{"compound": "Al2 Ga1 N3", "space_group": "Cmc21, No. 36", "method": "DFT-PBEsol", "mean distance from Ga to its 4 nearest neighbours [Å]": 1.953}